Simulation summary

Compound; System; Theory; Remark; Result
amorphous oxide with a metal composition of In:Ga:Zn = 4:1:1; O atom (neighbours Zn at 2.08 Å (which has 4 O), In at 2.09 Å (6 O), In at 2.11 Å (5 O), In at 2.21 Å (6 O)), melt-quench model no. 3, without defects; r2SCAN; "not checked against measurements; a learned potential made the glass"; initial-state ΔBE(O 1s) vs. the O mean in the defect-free film 0.14 eV
amorphous InGaZnO4 of low density (4.75 g/cm³); O atom (neighbours Ga at 1.94 Å (which has 4 O), Zn at 2.07 Å (4 O), In at 2.08 Å (4 O), Zn at 2.18 Å (4 O)), defect-free, quenched sample 8; r2SCAN; "not checked against measurements; a learned potential made the glass"; initial-state ΔBE(O 1s) vs. the O mean in the defect-free film 0.62 eV
amorphous In-Ga-Zn oxide (In:Ga:Zn = 1:1:4); O atom (neighbours Ga at 1.86 Å (which has 4 O), Ga at 1.87 Å (4 O), Zn at 1.89 Å (4 O)), defect-free, quenched sample 3; r2SCAN; "not checked against measurements; a learned potential made the glass"; initial-state ΔBE(O 1s) vs. the O mean in the defect-free film 0.53 eV
amorphous In-Ga-Zn oxide (In:Ga:Zn = 1:2:1); "O atom (bonded to 1 Ga and 2 Zn; 2.91 Å from the defect) at interstitial H (charge +1; as a hydroxyl; nearest metals Ga at 2.5 Å, Ga at 2.5 Å, In at 2.6 Å, Ga at 2.9 Å and Ga at 3.3 Å)"; r2SCAN; "not checked against measurements; a learned potential made the glass; without the cell's charged background, about 0.2 eV higher per unit of positive charge; with the core hole its sign may differ"; "initial-state ΔBE(O 1s) vs. the O mean in the defect-free film 0.02 eV; O 1s binding energy shift without final-state effects, relative to the same atom in the absence of the defect 0.25 eV"
amorphous In-Ga-Zn oxide (In:Ga:Zn = 3:1:2); "O atom (bonded to 2 In, 1 Ga and 1 Zn; 3.11 Å from the defect) at an O vacancy (charge 0; the missing O was bonded to 3 In; nearest metals In at 1.8 Å, In at 1.8 Å, In at 2.1 Å, Ga at 3.6 Å and Zn at 3.7 Å)"; r2SCAN; "not checked against measurements; a learned potential made the glass; with the core hole its sign may differ"; "initial-state ΔBE(O 1s) vs. the O mean in the defect-free film 0.00 eV; O 1s binding energy shift without final-state effects, relative to the same atom in the absence of the defect -0.10 eV"
amorphous oxide with a metal composition of In:Ga:Zn = 5:1:3; "O atom (neighbours Ga at 1.84 Å (which has 4 O), Zn at 1.94 Å (4 O), In at 2.08 Å (5 O); 3.46 Å from the defect) at an O vacancy (charge +2; the missing O was bonded to 3 In and 1 Zn; nearest metals Zn at 2.1 Å, In at 2.5 Å, In at 2.8 Å, In at 2.9 Å and Zn at 3.2 Å)"; r2SCAN; "not checked against measurements; a learned potential made the glass; includes a lasting rearrangement of the glass; without the cell's charged background, about 0.2 eV higher per unit of positive charge; with the core hole its sign may differ"; "initial-state ΔBE(O 1s) vs. the O mean in the defect-free film 0.49 eV; O 1s binding energy shift without final-state effects, relative to the same atom in the absence of the defect -0.40 eV"
amorphous oxide with a metal composition of In:Ga:Zn = 3:1:1; "O atom (bonded to 4 In; 3.15 Å from the defect) at interstitial H (charge +1; as a hydroxyl; nearest metals In at 2.5 Å, Ga at 2.6 Å, In at 2.7 Å, In at 2.7 Å and In at 2.8 Å)"; r2SCAN; "not checked against measurements; a learned potential made the glass; without the cell's charged background, about 0.2 eV higher per unit of positive charge; with the core hole its sign may differ"; "initial-state ΔBE(O 1s) vs. the O mean in the defect-free film -0.21 eV; O 1s binding energy shift without final-state effects, relative to the same atom in the absence of the defect 0.16 eV"
a-In-Ga-O (cation ratio In:Ga = 3:1); "O atom (bonded to 1 In and 2 Ga; 3.39 Å from the defect) at an O vacancy (charge +2; the missing O was bonded to 1 In and 2 Ga; nearest metals Ga at 2.0 Å, Ga at 2.1 Å, In at 2.2 Å, Ga at 3.2 Å and In at 3.2 Å)"; r2SCAN; "not checked against measurements; a learned potential made the glass; without the cell's charged background, about 0.2 eV higher per unit of positive charge; with the core hole its sign may differ"; "initial-state ΔBE(O 1s) vs. the O mean in the defect-free film -0.09 eV; O 1s binding energy shift without final-state effects, relative to the same atom in the absence of the defect 0.20 eV"
amorphous oxide with a metal composition of In:Ga:Zn = 2:1:2; "O atom (bonded to 1 In, 1 Ga and 2 Zn; 3.69 Å from the defect) at interstitial H (charge +1; as a hydroxyl; nearest metals Zn at 2.5 Å, Zn at 2.6 Å, In at 2.8 Å, Zn at 2.9 Å and Zn at 3.0 Å)"; r2SCAN; "not checked against measurements; a learned potential made the glass; without the cell's charged background, about 0.2 eV higher per unit of positive charge; with the core hole its sign may differ"; "initial-state ΔBE(O 1s) vs. the O mean in the defect-free film 0.40 eV; O 1s binding energy shift without final-state effects, relative to the same atom in the absence of the defect 0.01 eV"
a-In-Ga-O (cation ratio In:Ga = 1:5); "O atom (bonded to 1 In and 3 Ga; 2.65 Å from the defect) at an O vacancy holding one H (charge +1; as H on metal; the missing O was bonded to 3 Ga; nearest metals Ga at 1.9 Å, Ga at 2.1 Å, Ga at 2.3 Å, In at 3.0 Å and Ga at 3.4 Å)"; r2SCAN; "not checked against measurements; a learned potential made the glass; without the cell's charged background, about 0.2 eV higher per unit of positive charge; with the core hole its sign may differ"; "initial-state ΔBE(O 1s) vs. the O mean in the defect-free film 0.28 eV; O 1s binding energy shift without final-state effects, relative to the same atom in the absence of the defect 0.10 eV"
amorphous In-Ga-Zn oxide (In:Ga:Zn = 1:3:2); "O atom (bonded to 2 Ga and 1 Zn; 3.08 Å from the defect) at interstitial H (charge +1; as a hydroxyl; nearest metals Ga at 2.3 Å, Zn at 2.7 Å, In at 2.7 Å, Ga at 2.9 Å and In at 2.9 Å)"; r2SCAN; "not checked against measurements; a learned potential made the glass; without the cell's charged background, about 0.2 eV higher per unit of positive charge; with the core hole its sign may differ"; "initial-state ΔBE(O 1s) vs. the O mean in the defect-free film 0.10 eV; O 1s binding energy shift without final-state effects, relative to the same atom in the absence of the defect 0.15 eV"
a-In-Zn-O (cation ratio In:Zn = 1:5); "O atom (bonded to 1 In and 3 Zn; 3.46 Å from the defect) at an O vacancy (charge +2; the missing O was bonded to 3 In and 2 Zn; nearest metals In at 2.5 Å, In at 2.5 Å, Zn at 2.5 Å, In at 2.6 Å and Zn at 2.7 Å)"; r2SCAN; "not checked against measurements; a learned potential made the glass; without the cell's charged background, about 0.2 eV higher per unit of positive charge; with the core hole its sign may differ"; "initial-state ΔBE(O 1s) vs. the O mean in the defect-free film 0.59 eV; O 1s binding energy shift without final-state effects, relative to the same atom in the absence of the defect 0.45 eV"
amorphous oxide with a metal composition of In:Ga:Zn = 1:3:6; "O atom (neighbours Ga at 1.87 Å (which has 4 O), Ga at 1.88 Å (4 O), Zn at 2.07 Å (4 O); 3.44 Å from the defect) at interstitial H (charge -1; as H on metal; nearest metals Zn at 1.6 Å, Ga at 2.4 Å, Zn at 2.8 Å, Zn at 2.9 Å and Zn at 3.0 Å)"; r2SCAN; "not checked against measurements; a learned potential made the glass; usually not the lowest form at this charge; without the cell's charged background, about 0.2 eV higher per unit of positive charge; with the core hole its sign may differ"; "initial-state ΔBE(O 1s) vs. the O mean in the defect-free film 0.30 eV; O 1s binding energy shift without final-state effects, relative to the same atom in the absence of the defect -0.19 eV"
amorphous oxide with a metal composition of In:Ga:Zn = 2:1:1; "O atom (bonded to 2 In and 2 Zn; 2.77 Å from the defect) at an O vacancy (charge +2; the missing O was bonded to 3 In and 1 Zn; nearest metals In at 2.4 Å, Zn at 2.5 Å, In at 2.6 Å, In at 2.6 Å and In at 3.4 Å)"; r2SCAN; "not checked against measurements; a learned potential made the glass; without the cell's charged background, about 0.2 eV higher per unit of positive charge; with the core hole its sign may differ"; "initial-state ΔBE(O 1s) vs. the O mean in the defect-free film 1.04 eV; O 1s binding energy shift without final-state effects, relative to the same atom in the absence of the defect 0.37 eV"
amorphous In-Zn oxide (In:Zn = 1:3); "O atom (bonded to 4 Zn; 3.25 Å from the defect) at interstitial H (charge -1; as a hydroxyl; nearest metals Zn at 2.2 Å, Zn at 2.4 Å, Zn at 2.4 Å, Zn at 2.4 Å and Zn at 2.4 Å)"; r2SCAN; "not checked against measurements; a learned potential made the glass; it may ionize in a larger cell; metals trap two of the electrons, and in HSE06 such forms are almost never as stable as charge +1; without the cell's charged background, about 0.2 eV higher per unit of positive charge; with the core hole its sign may differ"; "initial-state ΔBE(O 1s) vs. the O mean in the defect-free film 0.42 eV; O 1s binding energy shift without final-state effects, relative to the same atom in the absence of the defect 0.19 eV"
amorphous oxide with a metal composition of In:Ga:Zn = 10:1:1; "O atom (bonded to 3 In; 3.06 Å from the defect) at an O vacancy holding one H (charge -1; as H on metal; the missing O was bonded to 4 In; nearest metals In at 2.2 Å, In at 2.2 Å, In at 2.2 Å, In at 2.3 Å and In at 3.6 Å)"; r2SCAN; "not checked against measurements; a learned potential made the glass; it may ionize in a larger cell; metals trap two of the electrons, and in HSE06 such forms are almost never as stable as charge +1; without the cell's charged background, about 0.2 eV higher per unit of positive charge; with the core hole its sign may differ"; "initial-state ΔBE(O 1s) vs. the O mean in the defect-free film -0.24 eV; O 1s binding energy shift without final-state effects, relative to the same atom in the absence of the defect -0.09 eV"
amorphous In-Ga-Zn oxide (In:Ga:Zn = 1:1:2); "O atom (bonded to 3 In and 1 Zn; 3.03 Å from the defect) at an O vacancy (charge 0; the missing O was bonded to 1 Ga and 2 Zn; nearest metals Ga at 1.5 Å, Zn at 1.6 Å, Zn at 1.7 Å, Zn at 3.2 Å and Ga at 3.3 Å)"; r2SCAN; "not checked against measurements; a learned potential made the glass; with the core hole its sign may differ"; "initial-state ΔBE(O 1s) vs. the O mean in the defect-free film -0.52 eV; O 1s binding energy shift without final-state effects, relative to the same atom in the absence of the defect -0.03 eV"
amorphous Ga2O3 (a-Ga2O3); O atom (neighbours Ga at 1.97 Å (which has 4 O), Ga at 2.00 Å (5 O), Ga at 2.03 Å (5 O), Ga at 2.24 Å (5 O)), melt-quench model no. 2, without defects; r2SCAN; "not checked against measurements; a learned potential made the glass"; initial-state ΔBE(O 1s) vs. the O mean in the defect-free film 0.60 eV
a-In-Zn-O (cation ratio In:Zn = 5:1); "O atom (bonded to 4 In; 3.81 Å from the defect) at interstitial H (charge -1; as a hydroxyl; nearest metals In at 2.7 Å, In at 2.8 Å, In at 2.8 Å, In at 2.8 Å and In at 2.9 Å)"; r2SCAN; "not checked against measurements; a learned potential made the glass; metals trap two of the electrons, and in HSE06 such forms are almost never as stable as charge +1; includes a lasting rearrangement of the glass; without the cell's charged background, about 0.2 eV higher per unit of positive charge; with the core hole its sign may differ"; "initial-state ΔBE(O 1s) vs. the O mean in the defect-free film -0.10 eV; O 1s binding energy shift without final-state effects, relative to the same atom in the absence of the defect -0.15 eV"
a-In-Zn-O (cation ratio In:Zn = 1:1); "O atom (bonded to 2 In and 2 Zn; 3.23 Å from the defect) at an O vacancy holding one H (charge +1; as H on metal; the missing O was bonded to 3 In and 1 Zn; nearest metals In at 2.0 Å, In at 2.3 Å, In at 2.5 Å, Zn at 2.6 Å and Zn at 2.6 Å)"; r2SCAN; "not checked against measurements; a learned potential made the glass; without the cell's charged background, about 0.2 eV higher per unit of positive charge; with the core hole its sign may differ"; "initial-state ΔBE(O 1s) vs. the O mean in the defect-free film 0.22 eV; O 1s binding energy shift without final-state effects, relative to the same atom in the absence of the defect 0.07 eV"
a-In-Zn-O (cation ratio In:Zn = 1:2); "O atom (bonded to 1 In and 3 Zn; 2.55 Å from the defect) at interstitial H (charge -1; as H on metal; nearest metals Zn at 1.7 Å, Zn at 1.7 Å, Zn at 1.8 Å, Zn at 2.8 Å and In at 3.2 Å)"; r2SCAN; "not checked against measurements; a learned potential made the glass; it may ionize in a larger cell; usually not the lowest form at this charge; without the cell's charged background, about 0.2 eV higher per unit of positive charge; with the core hole its sign may differ"; "initial-state ΔBE(O 1s) vs. the O mean in the defect-free film -0.39 eV; O 1s binding energy shift without final-state effects, relative to the same atom in the absence of the defect -0.35 eV"
amorphous In2O3 (a-In2O3); "O atom (bonded to 3 In; 3.28 Å from the defect) at interstitial H (charge -1; as a hydroxyl; nearest metals In at 2.5 Å, In at 2.5 Å, In at 2.6 Å, In at 2.8 Å and In at 2.8 Å)"; r2SCAN; "not checked against measurements; a learned potential made the glass; it may ionize in a larger cell; metals trap two of the electrons, and in HSE06 such forms are almost never as stable as charge +1; includes a lasting rearrangement of the glass; without the cell's charged background, about 0.2 eV higher per unit of positive charge; with the core hole its sign may differ"; "initial-state ΔBE(O 1s) vs. the O mean in the defect-free film -0.69 eV; O 1s binding energy shift without final-state effects, relative to the same atom in the absence of the defect 0.03 eV"
amorphous oxide with a metal composition of In:Ga:Zn = 2:1:3; "O atom (bonded to 1 In, 1 Ga and 1 Zn; 3.61 Å from the defect) at an O vacancy holding two H (charge +2; as one H on metal and a hydroxyl; the missing O was bonded to 1 In and 3 Zn; nearest metals Zn at 1.7 Å, Zn at 2.2 Å, Zn at 2.2 Å, In at 2.5 Å and Zn at 3.0 Å)"; r2SCAN; "not checked against measurements; a learned potential made the glass; without the cell's charged background, about 0.2 eV higher per unit of positive charge; with the core hole its sign may differ"; "initial-state ΔBE(O 1s) vs. the O mean in the defect-free film 0.33 eV; O 1s binding energy shift without final-state effects, relative to the same atom in the absence of the defect 0.02 eV"
a-In-Ga-O (cation ratio In:Ga = 2:1); "O atom (bonded to 2 In and 1 Ga; to 2 In and 2 Ga without the defect; 2.58 Å from the defect) at an O vacancy (charge +2; the missing O was bonded to 2 In and 2 Ga; nearest metals Ga at 2.2 Å, In at 2.6 Å, In at 2.7 Å, Ga at 2.7 Å and Ga at 3.4 Å)"; r2SCAN; "not checked against measurements; a learned potential made the glass; without the cell's charged background, about 0.2 eV higher per unit of positive charge; with the core hole its sign may differ"; "initial-state ΔBE(O 1s) vs. the O mean in the defect-free film 0.46 eV; O 1s binding energy shift without final-state effects, relative to the same atom in the absence of the defect 0.09 eV"
amorphous oxide with a metal composition of In:Ga:Zn = 4:2:3; "O atom (bonded to 3 In; to 4 In without the defect; 2.94 Å from the defect) at interstitial H (charge -1; as a hydroxyl; nearest metals In at 2.6 Å, In at 2.8 Å, Zn at 2.8 Å, In at 2.9 Å and Zn at 3.0 Å)"; r2SCAN; "not checked against measurements; a learned potential made the glass; it may ionize in a larger cell; metals trap two of the electrons, and in HSE06 such forms are almost never as stable as charge +1; without the cell's charged background, about 0.2 eV higher per unit of positive charge; with the core hole its sign may differ"; "initial-state ΔBE(O 1s) vs. the O mean in the defect-free film -1.00 eV; O 1s binding energy shift without final-state effects, relative to the same atom in the absence of the defect -0.83 eV"
a-Ga-Zn-O (cation ratio Ga:Zn = 5:1); "O atom (neighbours Ga at 1.88 Å (which has 4 O), Ga at 1.98 Å (4 O), Ga at 2.05 Å (5 O), Zn at 2.15 Å (4 O); 3.74 Å from the defect) at an O vacancy holding one H (charge -1; as H on metal; the missing O was bonded to 3 Ga; nearest metals Ga at 1.3 Å, Ga at 2.0 Å, Ga at 2.4 Å, Ga at 3.0 Å and Ga at 3.5 Å)"; r2SCAN; "not checked against measurements; a learned potential made the glass; metals trap two of the electrons, and in HSE06 such forms are almost never as stable as charge +1; without the cell's charged background, about 0.2 eV higher per unit of positive charge; with the core hole its sign may differ"; "initial-state ΔBE(O 1s) vs. the O mean in the defect-free film 0.50 eV; O 1s binding energy shift without final-state effects, relative to the same atom in the absence of the defect 0.59 eV"